DFT results

Q: What does r2SCAN give for monoclinic Be4Hg3Te7 (C2, No. 5)?
A: The shear modulus μ is 27 GPa and the E-modulus is 68 GPa.

Q: What does r2SCAN+rVV10 give for tetragonal AlCd2CuTe4 (I-4, No. 82)?
A: The shear modulus μ is 19 GPa and the E-modulus is 51 GPa.

Task: estimate the r2SCAN+rVV10 result for orthorhombic AgKSe4Tb2 (Cmcm, No. 63).
Answer: shear modulus μ 25 GPa and E-modulus 64 GPa

Q: What does r2SCAN give for trigonal Ge2N8Ti9 (P-3m1, No. 164)?
A: The shear modulus μ is 149 GPa and the E-modulus is 370 GPa.